{"formula": "α-Al2O3", "sg": "R-3c", "case": "C on O's site next to Cl on O's site, charge 0, spin 1/2, about C1 symmetry, nucleus: Al with 5 O at 1.89 to 2.06 Å and 1 C at 1.91 Å, 1.91 Å from the atom with the most spin", "xc": "PBEsol on HSE06 geometries", "²⁷Al quadrupolar coupling constant [MHz]": -13.3, "Voronoi spin population of the atom [electrons]": 0.016}
{"formula": "aluminum nitride", "case": "B_Al–Mg_Al pair, charge +1, spin 1, about Cs symmetry, nucleus: Al with 4 N at 1.87 to 1.91 Å, 5.88 Å from the atom with the most spin, mean of 2 alike", "xc": "HSE06", "²⁷Al quadrupolar coupling constant [MHz]": 5.34, "EFG asymmetry parameter η": 0.57, "Voronoi spin population of the atom [electrons]": -0.004, "local s-channel spin population (PAW-sphere projection) [electrons]": -0.003, "integrated p spin density inside the atomic PAW sphere [electrons]": -0.005, "d-orbital spin population in the atom's PAW sphere [electrons]": 0.003}